Computed values

At the r²SCAN on r²SCAN+rVV10 geometries level, intact adsorbed AsH3 on clean TiN(100) (coverage 0.86 × 10¹⁴ cm⁻²) shows an adsorbate-modified work function of 2.50 eV. According to PBEsol ΔSCF on r²SCAN+rVV10 geometries, an F atom (in F4W; bonded to W, and to Ru of the surface; one of 2 alike) of the adsorbed product of the step WF5* → WF4* + F* (earlier: WF6 dissociates at its bond to F) on pristine Ru(0001) (coverage 0.99 × 10¹⁴ cm⁻²) (remark: its lab check passed, but had no case like this; the product may have lower forms) has a F 1s core-level binding energy relative to E$_F$ (calibrated against one experimental peak) of 684.67 eV. At the rev-vdW-DF2 level, the band of the bend of SiH bonded to three Si (24 modes per cell) on Si(110), with one H on each top Si atom (1.3 nm² cell) shows an intensity-weighted ⟨ν̃_harm⟩ of 603 cm-1. According to binary-encounter-Bethe (BEB) theory on Hartree-Fock orbitals with an ωB97M-V threshold, gaseous ReF3 (name: rhenium trifluoride) (remark: not checked against measurements; Hartree-Fock's electronic state may differ from DFT's) has an electron-impact total ionization cross section (TICS) at 10 eV of 0.0624 Å², an electron-impact total ionization cross section (TICS) at 12 eV of 0.263 Å², an electron-impact total ionization cross section (TICS) at 15 eV of 0.738 Å², an electron-impact total ionization cross section (TICS) at 20 eV of 1.54 Å², an electron-impact total ionization cross section (TICS) at 30 eV of 3.70 Å² and an electron-impact total ionization cross section (TICS) at 50 eV of 5.87 Å². According to ωB97M-V//r²SCAN+rVV10, the reaction Ru(dmbd)(CO)3 → Ru(dmbd)(CO)2* + CO (Ru(dmbd)(CO)3 = tricarbonyl(2,3-dimethylbutadiene)ruthenium) on a-Si$_3$N$_4$ with 4.3 NH$_2$/nm² and 4.3 NH/nm² (1.16 nm² periodic slab model) (remark: not checked against measurements; its edge-sharing tetrahedra may be unusually reactive; one patch of a glass that a learned potential made; the slab has a lower form) has a reaction energy to the adsorbed products, relative to the separated reactants of -0.23 eV, a ΔE$_{rxn}$ (separated reactants → separated products) of -0.07 eV and a reaction energy for desorption of the gaseous product of 0.16 eV. According to r²SCAN+rVV10//rev-vdW-DF2, AlH(CH$_3$)$_2$* + TiBr$_4$* -> AlH(CH$_3$)$_2$Br* + TiBr$_3$* on Al-terminated Al$_3$Ti (110) (remark: the same calculation in rev-vdW-DF2 missed its lab check; may include the slab's own magnetism; the program warned about an electronic state) has a transition-state energy relative to the separately adsorbed reactants of 0.33 eV. At the r2SCAN meta-GGA level, aluminum nitride (P6$_3$mc) (wurtzite, (11$\bar{2}$0)[0001] shear, all other stress components relaxed) shows a d(Al–N) of the most stretched bond at shear strain γ = 0% of 1.887 Å, a d(Al–N) of the most stretched bond at shear strain γ = 1.4% of 1.890 Å, a d(Al–N) of the most stretched bond at shear strain γ = 3.5% of 1.895 Å, a d(Al–N) of the most stretched bond at shear strain γ = 7% of 1.904 Å, a d(Al–N) of the most stretched bond at shear strain γ = 10.5% of 1.916 Å and a d(Al–N) of the most stretched bond at shear strain γ = 14% of 1.929 Å. At the CCSD(T)//ωB97X-D3(BJ) level, gas-phase negative ion formation via e⁻ + ZrCl(OH)$_2$ → Zr(OH)$_2$ + Cl⁻ (remark: not checked against measurements; a ground state's spin is unsure) shows an E$_{th}$ (thermochemical, 0 K) of 1.96 eV. According to B2GP-PLYP-D3(BJ)//ωB97X-D3(BJ), the gas-phase dissociative ionization e⁻ + RhCp(OH2) → RhCp⁺ + H2O + 2 e⁻ (remark: not checked against measurements) has an E$_{th}$ (thermochemical, 0 K) of 7.00 eV. At the PBE0-D3(BJ)//ωB97X-D3(BJ) level, the protolytic elimination of HF from TiF$_4$ + H$_2$O$_2$ to form Ti(OOH)F$_3$ in the gas phase (remark: the same calculation in ωB97M-V missed its lab check on transition metals' reaction enthalpies) shows a 298 K reaction enthalpy of 23.0 kJ mol⁻¹. According to transition-state theory on optB88-vdW//r²SCAN+rVV10, the reaction O-H* + WF6 → O-WF5* + HF at a full inhibitor layer of aniline (bound by aniline + OH* → C6H6N* + H2O; 4.5 per nm²) on a-Al$_2$O$_3$ slab with 7.2 surface OH per nm² (1.11 nm² slab cell, gas phase at 10 Pa) (remark: not checked against measurements; a higher saddle may lie on the way; an unconfirmed saddle; one patch of a glass that a learned potential made; the slab has a lower form; with estimated vibrations) has a decadic logarithm of the rate coefficient in s⁻¹ for reaction out of the adsorbed state at 400 °C of -8.0. At the harmonic transition-state theory on RPBE//rev-vdW-DF2 level, the reaction Co(iPr-amd)2* + H* → Co(iPr-amd)* + HiPr-amd* on Si-terminated CoSi2(111) (HiPr-amd: N,N'-diisopropylacetamidine, iPr-amd: N,N'-diisopropylacetamidinate) (remark: the path may rise further; the barrier may be far too high, as the path may not begin at the reactant's lowest pose; only an estimate, as no saddle converged) shows a log₁₀(k$_1$/s⁻¹), forward step, per site with θ = 1 for each adsorbed reactant, T = 200 °C of 6.7, a log₁₀(k$_1$/s⁻¹), forward step, per site with θ = 1 for each adsorbed reactant, T = 300 °C of 8.1, a log₁₀(k$_1$/s⁻¹), forward step, per site with θ = 1 for each adsorbed reactant, T = 400 °C of 9.0 and a log10 of the reverse rate constant in s⁻¹ at 300 °C, per site at unit coverages of -21.0. According to HSE06 on r²SCAN geometries, an extra Cu atom in amorphous Al2SiO5 (charge +1, Fermi level at mid-gap, mean over cells' lowest sites) (remark: not checked against measurements; a learned potential made the glass) has a solution energy relative to a free copper atom of -2.36 eV. According to r²SCAN+rVV10, polar orthorhombic (Pca21) ZrO2 with Ce on 6.25% of the cation sites ((111) film at -2% biaxial strain, one quasi-random Zr30Ce2O64 cell, lowest unconstrained path found for polarization reversal in 32 formula units) has a saddle-point volume per cation site of 34.00 Å^3 and a calculated electronic band gap (at the transition state) of 2.48 eV. At the r2SCAN meta-GGA level, a Zn atom (neighbours O at 1.95, 1.95, 2.03 and 2.06 Å; nearest metal Ga at 2.72 Å; 4.51 Å from the defect) at interstitial H (charge 0; as H on metal; nearest metals Zn at 1.7 Å, Zn at 1.8 Å, Zn at 3.0 Å, Zn at 3.2 Å and Zn at 3.3 Å) in gallium zinc oxide (amorphous, 1 Ga per 5 Zn) (remark: a learned potential made the glass; the isotropic part lacks core polarization; this form is never the stable one in HSE06) shows a ⁶⁷Zn isotropic hyperfine parameter A$_{iso}$ of -4.8 MHz, a principal ⁶⁷Zn hyperfine coupling constant of smallest magnitude of -4.0 MHz, a principal ⁶⁷Zn hyperfine coupling constant of intermediate magnitude of -4.9 MHz and a ⁶⁷Zn hyperfine coupling A$_{zz}$ (largest-magnitude principal value) of -5.4 MHz. At the harmonic transition-state theory on RPBE//rev-vdW-DF2 level, the reaction CCHC* → CHC* + C* on Si-terminated HfSi(210) (axes b < c < a) shows a log10 k$_{fwd}$ (s⁻¹) at 200 °C of -7.7, a log10 k$_{fwd}$ (s⁻¹) at 300 °C of -4.0 and a log10 k$_{fwd}$ (s⁻¹) at 400 °C of -1.4. According to HSE06 at r²SCAN's lattice, a defect pair of a hydrogen interstitial and an oxygen self-interstitial in β-gallium oxide (C2/m) (charge +1, at a 3-fold site of O, C1 symmetry, local vibrational mode: the 3rd highest of 4, mainly a stretch of O-O) (remark: its lab check passed, but had no case like this) has a harmonic mode frequency ω (80-site supercell, Brillouin zone sampled at one point) of 1130 cm-1. At the LAK on r²SCAN geometries level, an In atom (bonded to 5 O; 3.52 Å from the defect) at an O vacancy (charge 0; the missing O was bonded to 2 In and 1 Ga; nearest metals In at 1.5 Å, Ga at 1.9 Å, Zn at 3.0 Å, In at 3.1 Å and Ga at 3.4 Å) in InGaZnO$_4$ in a low-density amorphous state at 4.75 g/cm³ (remark: such values missed their lab check, which had only other elements; a learned potential made the glass; includes a lasting rearrangement of the glass) shows a ¹¹⁵In quadrupolar coupling constant C_Q of -256 MHz. At the harmonic transition-state theory on rev-vdW-DF2 level, the loss of one H atom from adsorbed C$_2$H$_6$ to the Cu(111) surface, leaving C$_2$H$_5$* and H* (remark: this method missed its lab check on barriers) shows a log10 k$_{fwd}$ (s⁻¹) at 200 °C of -2.7, a log10 k$_{fwd}$ (s⁻¹) at 300 °C of -0.3, a log10 k$_{fwd}$ (s⁻¹) at 400 °C of 1.4, a log10 of the reverse rate constant in s⁻¹ at 300 °C, per site at unit coverages of 8.4 and a log10 of the reaction probability per gas-surface collision at 300 °C of -12.3. At the scalar-relativistic MP2 level, an isolated pair of neutral Ti and Cr atoms (lowest electronic state found, spin-unrestricted) (remark: unlike r2SCAN's) shows a difference between the numbers of majority- and minority-spin electrons at 1.3 Å of 0.00 and a difference between the numbers of majority- and minority-spin electrons at 1.8 Å of 0.00. According to transition-state theory on HSE06-D3(BJ)//r²SCAN+rVV10, PH3 adsorbed on unpassivated, adsorbate-free p(2x2) Ge(100) with asymmetric surface dimers (1.28 nm² periodic slab model) (remark: not checked against measurements) has an E$_a$(molecular desorption, 250 °C) in the Arrhenius rate law of 1.01 eV, a decadic logarithm of the molecular desorption rate constant in s⁻¹ at 150 °C of 3.3, a decadic logarithm of the molecular desorption rate constant in s⁻¹ at 250 °C of 5.6, a decadic logarithm of the molecular desorption rate constant in s⁻¹ at 350 °C of 7.1 and a decadic logarithm of the molecular desorption rate constant in s⁻¹ at 450 °C of 8.2. At the PBE0-D3(BJ) level, the gas-phase reaction SiMe3(StBu) → SiMe3 + StBu shows a Si-S bond distance to the departing ligand in the reactant complex of 2.149 Å, a cumulative Wiberg-Mayer bond order of the leaving ligand to the remaining fragment of 0.95, a compliance-based force constant of the bond that breaks of 223 N/m, a Bader fragment charge of the leaving ligand before dissociation of -0.71 e and a bond snapping energy (electronic, unrelaxed fragments) of 374 kJ mol⁻¹. According to transition-state theory on rev-vdW-DF2 on r²SCAN+rVV10 geometries, one Kr atom on free-standing monolayer h-BN with a six-atom hole (one ring) whose 6 rim atoms each carry one H (remark: not checked against measurements; rough, by a factor of ten or more; no tunnelling) has a log10 of the crossing frequency in s⁻¹ through a single pore from the gas at 1 bar, 25 °C of -27.7 and a log10 of the crossing frequency in s⁻¹ through a single pore from the gas at 1 bar, 400 °C of -9.0. At the r2SCAN meta-GGA level, an O vacancy with added Cl near the interface of amorphous Al2O3 on bixbyite In2O3(001) (5.2 Å into the amorphous Al2O3 from interface 1) (remark: one site in one model; shallow levels aren't counted) shows a stable charge state across the band gap of bixbyite In$_2$O$_3$ of 1 e. At the rev-vdW-DF2 level, bilayer H-MoTe$_2$ at 0° twist with one layer sliding from the AbA BcB to the AbA CaC configuration (8 GPa pressure applied perpendicular to the layers, first letter is the lowest site, anion sites in capitals) (remark: not checked against measurements) shows a fixed lattice constant (a = a$_{monolayer}$) of 3.523 Å, an electrostatic potential step change (top − bottom, in vacuum) of 257.2 mV, a 2D ferroelectric polarization (half the magnitude of the out-of-plane dipole change per area on switching) of 1.138 pC/m, a C$_{11}$ (2D, monolayer) of 88.5 N/m and a C$_{12}$ (2D, monolayer) of 19.6 N/m. At the rev-vdW-DF2 level, the loss of one H atom from adsorbed CH$_2$CHCH(CH$_2$)O to the Mo(110) surface, leaving CH$_2$CH(O)CHCH* and H* shows a transition-state C–H bond length for the bond being broken of 1.49 Å, a ν‡ (magnitude of the imaginary frequency, fixed slab) of 952 cm-1, a net adsorbate charge at the transition state from Bader analysis of -1.99 e and a ZPE correction to the forward barrier of -0.15 eV. According to r2SCAN meta-GGA, an O atom (bonded to 2 In and 1 Zn; 2.96 Å from the defect) at an O vacancy holding one H (charge -1; as H on metal; the missing O was bonded to 3 In and 1 Ga; nearest metals Ga at 1.6 Å, In at 2.2 Å, In at 2.4 Å, In at 2.5 Å and Ga at 3.4 Å) in amorphous In-Ga-Zn oxide (In:Ga:Zn = 2:1:2) (remark: such values missed their lab check; a learned potential made the glass; it may ionize in a larger cell; metals trap two of the electrons, and in HSE06 such forms are almost never as stable as charge +1; includes a lasting rearrangement of the glass) has a ¹⁷O C_Q of 5.81 MHz and a quadrupole asymmetry parameter η of 0.41. At the PBEsol on HSE06 geometries level, the model's only O atom bonded to two Al, one Ga and one In in the amorphous Al2O3 in a stack of a-Al$_2$O$_3$ on a-In$_3$GaZn$_2$O$_8$ (remark: atoms' shifts narrowly missed their lab check; one small model of the interface; includes this model's interface dipole) shows an O 1s binding energy shift without final-state screening, with zero at the mean line inside the amorphous In$_3$GaZn$_2$O$_8$ film of 0.21 eV. At the transition-state theory on r²SCAN+rVV10 level, the reaction O-H* + Ru(tmm)(CO)3 → O-Ru(CO)3(tmm·H)* (Ru(tmm)(CO)3 = tricarbonyl(trimethylenemethane)ruthenium) at a full inhibitor layer of (dimethylamino)dimethyl(3,3,3-trifluoropropyl)silane (bound by SiMe2(C2H4CF3)(NMe2) + H* → SiC5H10F3* + C2H7N; 0.7 per nm²) on methylated amorphous SiO$_2$ with 2.8 × 10¹⁴ Si-CH$_3$/cm² and 1.4 × 10¹⁴ OH/cm² (SiOCH model) (1.45 nm² slab cell, gas phase at 10 Pa) (remark: not checked against measurements; an unconfirmed saddle; includes a rearrangement of the surface; one patch of a glass that a learned potential made; the product can fall back, so it assumes a further step that takes 1 s; the slab may have a lower form; with estimated vibrations) shows a log10 of net reaction events per site per second at 150 °C, disregarding competing reactions of -20.8, a log10 of net reaction events per site per second at 250 °C, disregarding competing reactions of -19.5 and a log10 of net reaction events per site per second at 350 °C, disregarding competing reactions of -18.6. According to r2SCAN meta-GGA, P42/nmc tetragonal Hf$_{0.5}$Zr$_{0.5}$O$_2$ containing 6.25% cerium on the metal sites (Hf$_{15}$Zr$_{15}$Ce$_2$O$_{64}$ SQS supercell, one configuration, matched to the polar phase's (111) plane at -2% biaxial strain, own lowest-energy orientation) (remark: the same calculation in r2SCAN+rVV10 missed its lab check; the tetragonal cell is distorted, and is tetragonal only on average) has a relative energy with respect to the ferroelectric Pca2_1 film of 8.2 meV per formula unit. At the HSE06 hybrid DFT level, an O vacancy with added 2 H near the interface of amorphous HfO2 on amorphous InGaZnO4 (5.7 Å into the amorphous HfO2 from interface 1) (remark: one site in one model; a lower structure may be missing; the passivant doesn't stay bonded at the defect; includes a wider rearrangement of the stack; not checked against measurements) shows a binding energy relative to 2 separated H interstitials 5.6 Å deep in amorphous HfO$_2$ (positive for binding), with the Fermi level at the a-InGaZnO$_4$ VBM of 0.15 eV, a dissociation energy into 2 separate interstitial H atoms 5.6 Å into amorphous HfO$_2$ (positive if bound), Fermi level at midgap in amorphous InGaZnO$_4$ of 0.15 eV and a binding energy (positive if bound) relative to 2 separate atoms of interstitial H 5.6 Å into the amorphous HfO$_2$, Fermi level at the CBM of amorphous InGaZnO$_4$ of 0.15 eV. At the r²SCAN+rVV10 level, a free-standing (100) film of 6 cation layers cut from rutile (P42/mnm) TiO2 (2×2 cell, with 3 × (O replaced by NH) on each face per 54 Å² cell) (remark: not checked against measurements; sensitive to the arrangement of H) shows an absolute vacuum-level difference between the two surfaces of 0.03 eV and a change in ionization potential relative to the bare film (from the bulk VBM, averaged over both surfaces) of -1.46 eV.